Crystal; System; Theory; Remark; E_sol(Mg), rock-salt MgO consumed, monoclinic ZrO2 released [eV per Mg]; Change in the vacuum level difference across the slab relative to the undoped slab (surface closer to the dopants minus surface farther away) [eV]
freestanding (-111)-oriented monoclinic ZrO2 (P21/c) thin film with a thickness of 6 cation layers; bare, doped with 1 Mg for Zr and 1 O vacancy per 44 Å² cell, dopants in the second cation layer; r2SCAN+rVV10; "not checked against measurements; includes a move of the O vacancy to the surface"; 1.359; -0.65